First-principles data

| Compound | Space group | Case | Theory | Remark | Result |
|---|---|---|---|---|---|
| rhombohedral perovskite lanthanum aluminum oxide | - | pair made of a Ca-on-La substitution and interstitial H, lowest-energy structure taken separately for each charge | HSE06 | rough, as the host's stress is far from linear; not checked against measurements | relaxation volume (charge 0) 1.1 Å³; slope of the formation energy with tensile biaxial strain in the (001) plane (charge 0) -38 meV/%; slope of the formation energy with tensile strain under uniaxial stress along [100] (charge 0, minimum over orientations) -19 meV/%; slope of the formation energy with tensile strain under uniaxial stress along [100] (charge 0, maximum over orientations) -2 meV/% |
| monoclinic hafnium dioxide | P2_1/c | pair made of an In-on-Hf substitution and interstitial Cu, lowest-energy structure taken separately for each charge | HSE06 | not checked against measurements | relaxation volume (charge +2, Fermi level at the valence band top) 9.3 Å³; relaxation volume (charge +2, Fermi level at the conduction band bottom) 9.4 Å³; slope of the formation energy with tensile biaxial strain in the (001) plane (charge +2, Fermi level at the valence band top) -159 meV/%; slope of the formation energy with tensile strain under uniaxial stress along [100] (charge +2, Fermi level at the valence band top) -66 meV/% |
| cubic indium(III) phosphide | F-43m | pair made of a Mg-on-In substitution and a vacancy on the P sublattice, lowest-energy structure taken separately for each charge | r2SCAN | - | relaxation volume (charge 0) -13.1 Å³; slope of the formation energy with tensile biaxial strain in the (001) plane (charge 0, minimum over orientations) 33 meV/%; slope of the formation energy with tensile biaxial strain in the (001) plane (charge 0, maximum over orientations) 86 meV/%; slope of the formation energy with tensile strain under uniaxial stress along [110] (charge 0, minimum over orientations) 8 meV/%; slope of the formation energy with tensile strain under uniaxial stress along [110] (charge 0, maximum over orientations) 77 meV/% |
| zirconium orthosilicate | I4_1/amd | pair made of a P-on-Si substitution and a P-on-Si substitution, lowest-energy structure taken separately for each charge | r2SCAN | the pair may not be bound; not checked against measurements | relaxation volume (charge -2, Fermi level at the valence band top) 10.6 Å³; relaxation volume (charge -2, Fermi level at the conduction band bottom) 1.8 Å³; slope of the formation energy with tensile biaxial strain in the (001) plane (charge -2, Fermi level at the valence band top) -53 meV/%; slope of the formation energy with tensile strain under uniaxial stress along [100] (charge -2, Fermi level at the valence band top, minimum over orientations) -34 meV/%; slope of the formation energy with tensile strain under uniaxial stress along [100] (charge -2, Fermi level at the valence band top, maximum over orientations) -16 meV/% |
| alpha-quartz silicon dioxide | P3_221 | pair made of a Ge-on-Si substitution and interstitial H, lowest-energy structure taken separately for each charge | r2SCAN | not checked against measurements | relaxation volume (charge -1, Fermi level at the valence band top) 36.3 Å³; relaxation volume (charge -1, Fermi level at the conduction band bottom) 21.4 Å³; slope of the formation energy with tensile biaxial strain in the (001) plane (charge -1, Fermi level at the valence band top) -181 meV/%; slope of the formation energy with tensile strain under uniaxial stress along [100] (charge -1, Fermi level at the valence band top, minimum over orientations) -99 meV/%; slope of the formation energy with tensile strain under uniaxial stress along [100] (charge -1, Fermi level at the valence band top, maximum over orientations) -35 meV/% |
| platinum | Fm-3m | interstitial Ar, kick-out geometry (lowest energy), Ar in the Pt site with the ejected Pt nearby, 13 Pt neighbours of Ar, host Pt moved off lattice positions | r2SCAN | run without spin, though r2SCAN would give the crystal moments; rough, from a coarse k-mesh | relaxation volume 39.1 Å³ |
| sinoite (disilicon dinitride oxide) | - | pair made of an Al-on-Si substitution and N on the O site, lowest-energy structure taken separately for each charge | r2SCAN | the pair may not be bound; not checked against measurements | relaxation volume (charge -1, Fermi level at the valence band top) 12.1 Å³; relaxation volume (charge -1, Fermi level at the conduction band bottom) 1.4 Å³ |
| diamond-cubic germanium | Fd-3m | substitutional S, lowest-energy structure taken separately for each charge | r2SCAN | - | relaxation volume (charge 0) 3.5 Å³; slope of the formation energy with tensile biaxial strain in the (001) plane (charge 0) -21 meV/%; slope of the formation energy with tensile strain under uniaxial stress along [110] (charge 0, minimum over orientations) -52 meV/%; slope of the formation energy with tensile strain under uniaxial stress along [110] (charge 0, maximum over orientations) 32 meV/% |